Calculated properties

Task: estimate the AK13 result for InGa3AlAs5 [R3m].
Answer: hole mass (harmonic mean over directions) 0.243 m_e

Task: estimate the r2SCAN+D3(BJ) result for Cd2Mg4S5Se [R3m].
Answer: hole mass (harmonic mean over directions) 0.670 m_e

Q: What does mBJ give for Ti3Pt3Ge2C [I-4m2]?
A: The hole mass (harmonic mean over directions) is 0.718 m_e.

Task: estimate the SCAN result for half-Heusler TaPtGa (remark: doubtful).
Answer: hole mass (harmonic mean over directions) 0.482 m_e

Task: estimate the r2SCAN+D3(BJ) result for Ca3Sb2S4Te2 [R-3m].
Answer: hole mass (harmonic mean over directions) 0.846 m_e

Q: What does DFT-PBEsol give for CsLiMgTe2 [C2/m] (remark: doubtful)?
A: The hole mass (harmonic mean over directions) is 0.610 m_e.

Task: estimate the LAK result for MgCd3SeTe3 [Pm].
Answer: hole mass (harmonic mean over directions) 0.296 m_e

Task: estimate the BEEF-vdW result for Cd6ZnSe7 [R3m].
Answer: hole mass (harmonic mean over directions) 0.192 m_e